Computed values

YPt₂InSb (P4/nmm) was studied in PBEsol, where its volume equals 22 Å³/atom.
NdCoB₂ (Pmn2₁) was studied in PET-OMat-S (machine-learned potential), where its volume equals 13 Å³/atom.